MACE-MPA-0 (machine-learned potential) run on GaAlO3(11-20) (space group R3c, #161), 9.7 Å thin film finished: surface energy γ = 1.57 J/m2
MEAM (force field) run on MnFe6(001) (space group C2/m, #12), 14.4 Å thin film finished: surface energy γ = 2.36 J/m2
PBE run on rock-salt HfC(001) (space group Fm-3m, #225), 11.6 Å thin film finished: surface energy γ = 1.74 J/m2 [experiment: HfC (phase not stated): mean surface energy = 1.825 J/m² (1773 K, multiphase equilibrium)]
PBE run on CoNiSi2(100) (space group P21, #4), 4.5 Å thin film finished: surface energy γ = 1.31 J/m2
PBEsol run on TiMoN2(11-20) (space group P-6m2, #187), 5.7 Å thin film finished: surface energy γ = 2.97 J/m2
LDA run on hcp Cd (space group P63/mmc), (0001) surface, 10.6 Å film finished: surface energy γ = 0.60 J/m2 [experiment: Cd (phase not stated): mean surface energy = 0.67 J/m² (573 K)]
PBEsol run on In2GaAlN4(11-20) (space group R3m, #160), 6.7 Å thin film finished: surface energy γ = 1.47 J/m2
MACE-MPA-0 (machine-learned potential) run on Ga2Al3P5(010) (space group Cm, #8), 7.7 Å thin film finished: surface energy γ = 0.78 J/m2